Simulation summary

Ag3InAl2Se6 (I-4, tetragonal) | DFT-HSE06 | calculated least direct gap: 1.81 eV | calculated band gap with spin-orbit coupling: 1.77 eV
K4MgZnSn2 (C2/m, monoclinic) | DFT-HSE06 | calculated least direct gap: 0.88 eV | calculated band gap with spin-orbit coupling: 0.54 eV | calculated least direct gap with spin-orbit coupling: 0.89 eV